{"formula": "HgZn₃S₄", "sg": "No. 115", "case": "biaxially strained by +2.4% in the (001) plane", "xc": "PBEsol", "volume [Å³/atom]": 21}
{"formula": "LiSrAlF₆", "sg": "No. 149", "case": "in the unit cell of LiCaAlF₆", "xc": "HSE06@PBE", "calculated smallest direct gap [eV]": 10.31, "experiment": "unstrained LiSrAlF6 (P-31c): optical gap 10.4 eV (optical absorption edge)"}
{"formula": "Zr₆CN₃", "sg": "No. 146", "xc": "r²SCAN", "formation energy [eV/atom]": -1.4}
{"formula": "CoPtCuNi", "sg": "No. 99", "xc": "PET-OMat-S (machine-learned potential)", "volume [Å³/atom]": 12}
{"formula": "rock-salt ErAs", "xc": "PW91", "magnetic moment [μB/atom]": 1.4}
{"formula": "LuNbO4", "sg": "P21", "xc": "PBEsol", "remark": "doubtful: it includes the strain energy of another functional's geometry", "formation energy [eV/atom]": -3.2}
{"formula": "MnFe3", "sg": "Pm-3m", "case": "+1% biaxial strain in the (001) plane", "xc": "PBEsol", "remark": "doubtful; without LO-TO splitting", "highest zone-center phonon [cm-1]": 203}
{"formula": "K₂WO₄", "sg": "No. 12", "case": "biaxially strained by +0.8% in the (001) plane", "xc": "PBE0@PBE", "calculated smallest direct gap [eV]": 7.159}